When Pd2Si (P-62m) is calculated with rev-vdW-DF2, the shortest Pd-Pd interatomic distance is 2.826 Å and the minimum Pd-Si distance is 2.422 Å.